Crystal; Space group; System; Functional; Result
RbBrF; I4/mmm; -; HSE06 hybrid DFT; computed energy band gap 3.66 eV
double perovskite Sr2AlTaO6; -; gallium substituting for tantalum, on 1 of 4 sublattice sites; r2SCAN meta-GGA; "unit-cell edge length a 7.771 angstrom; mean distance between the dopant and its 6 nearest neighbours 1.985 angstrom; volume change per atom -0.611 %"